DFT results

vdW-DF3-opt1 gives Ga1 In3 S8 Sr2 (No. 16) (remark: doubtful: it includes the strain energy of another functional's geometry) a mixing enthalpy with respect to I422 SrIn2S4 and I422 SrGa2S4 of 7.375 meV atom⁻¹.